Simulation summary

LAK on r²SCAN geometries run on a-In–Ga–Zn–O with cation ratio In:Ga:Zn = 4:1:1, O atom (bonded to 1 In, 2 Ga and 1 Zn; 3.60 Å from the defect) at an O vacancy holding one H (charge +1; as H on metal; the missing O was bonded to 2 In and 1 Ga; nearest metals In at 2.0 Å, In at 2.2 Å, Ga at 2.9 Å, In at 3.3 Å and In at 3.9 Å) (remark: such values missed their lab check; a learned potential made the glass; includes a lasting rearrangement of the glass) finished: quadrupole coupling C_Q of ¹⁷O = 4.27 MHz
HSE06 on r²SCAN geometries run on Ga-Zn-O in the amorphous phase (Ga:Zn at. ratio 1:5), O atom (bonded to 1 Ga and 3 Zn; 3.84 Å from the defect) at interstitial H (charge -1; as a hydroxyl; nearest metals Zn at 2.4 Å, Zn at 2.4 Å, Zn at 2.4 Å, Ga at 2.9 Å and Zn at 2.9 Å) (remark: such values missed their lab check; a learned potential made the glass; metals trap two of the electrons, and in HSE06 such forms are almost never as stable as charge +1; the sign means little, as η is near 1) finished: quadrupole coupling C_Q of ¹⁷O = -1.92 MHz
LAK on r²SCAN geometries run on a-In–Ga–Zn–O with cation ratio In:Ga:Zn = 2:2:1, O atom (bonded to 1 In, 1 Ga and 1 Zn; 3.80 Å from the defect) at interstitial H (charge -1; as a hydroxyl; nearest metals Ga at 2.4 Å, In at 2.6 Å, In at 2.6 Å, In at 2.6 Å and In at 2.9 Å) (remark: such values missed their lab check; a learned potential made the glass; it may ionize in a larger cell; metals trap two of the electrons, and in HSE06 such forms are almost never as stable as charge +1) finished: quadrupole coupling C_Q of ¹⁷O = 5.45 MHz
LAK on r²SCAN geometries run on a-In–Ga–Zn–O with cation ratio In:Ga:Zn = 1:2:1, O atom (bonded to 2 In and 2 Zn; 3.51 Å from the defect) at an O vacancy (charge 0; the missing O was bonded to 1 In, 1 Ga and 1 Zn; nearest metals Ga at 1.6 Å, Zn at 1.8 Å, In at 2.0 Å, Zn at 3.4 Å and Ga at 3.5 Å) (remark: such values missed their lab check; a learned potential made the glass) finished: quadrupole coupling C_Q of ¹⁷O = -1.66 MHz
r2SCAN meta-GGA run on InGaZnO4 with an amorphous structure, O atom (bonded to 1 In, 1 Ga and 1 Zn; 3.65 Å from the defect) at an O vacancy (charge 0; the missing O was bonded to 2 In and 2 Zn; nearest metals In at 1.4 Å, Zn at 1.8 Å, In at 2.4 Å, Zn at 2.8 Å and In at 3.8 Å) (remark: such values missed their lab check; a learned potential made the glass) finished: quadrupole coupling C_Q of ¹⁷O = 5.09 MHz, field-gradient asymmetry η = 0.24
r2SCAN meta-GGA run on a-In–Ga–Zn–O with cation ratio In:Ga:Zn = 2:1:2, O atom (bonded to 3 Zn; 3.46 Å from the defect) at an O vacancy holding one H (charge +1; as H on metal; the missing O was bonded to 2 In and 2 Zn; nearest metals In at 2.1 Å, In at 2.3 Å, Zn at 2.5 Å, Zn at 3.1 Å and In at 3.7 Å) (remark: such values missed their lab check; a learned potential made the glass) finished: quadrupole coupling C_Q of ¹⁷O = 4.31 MHz, field-gradient asymmetry η = 0.52
LAK on r²SCAN geometries run on a-In–Ga–Zn–O with cation ratio In:Ga:Zn = 3:1:1, O atom (bonded to 4 In; 3.26 Å from the defect) at interstitial H (charge +1; as a hydroxyl; nearest metals In at 2.6 Å, In at 2.6 Å, In at 3.0 Å, Ga at 3.2 Å and In at 3.8 Å) (remark: such values missed their lab check; a learned potential made the glass) finished: quadrupole coupling C_Q of ¹⁷O = -1.18 MHz
r2SCAN meta-GGA run on Ga-Zn-O in the amorphous phase (Ga:Zn at. ratio 2:1), O atom (bonded to 1 Ga and 2 Zn at 1.84 to 2.01 Å), pristine, quenched model 2 (remark: such values missed their lab check; a learned potential made the glass) finished: quadrupole coupling C_Q of ¹⁷O = 4.65 MHz, field-gradient asymmetry η = 0.63